InGaZnO4 in P2/m, interstitial O, with its cations ordered, in its lowest form at each charge by r2SCAN (remark: not checked against measurements) → defect relaxation volume for q = 0 10.1 Å³, slope of the defect formation energy versus biaxial strain in the (001) plane (tensile positive) for charge state 0 -28 meV/%, strain derivative of the defect formation energy under uniaxial tension along [100], charge state 0 -36 meV/%
H-elimination step cyclo[CH(O)CH2CH2CHCHCH]* → cyclo[CCH(O)CH2CH2CHCH]* + H* on an Ru(10-11) slab by RPBE//rev-vdW-DF2 → E_a from the adsorbed reactant 0.54 eV